Computed values

Formula  Space group  Case  Theory  Result
CoAg  R-3m  -  PBE  lattice parameter a 2.716 angstrom; cell length c 13.71 angstrom; mass density 9.490 g/cm^3; average distance from each atom to its closest neighbor 2.716 angstrom; minimum nearest-neighbour distance 2.716 angstrom
tetragonal WSi2  -  aluminum-for-silicon substitution, 1 out of 18  LDA  lattice parameter a 3.187 angstrom; cell length c 7.820 angstrom; mean dopant–neighbour distance over the 10 closest atoms 2.621 angstrom; per-atom volume change ΔV/V0 0.549 %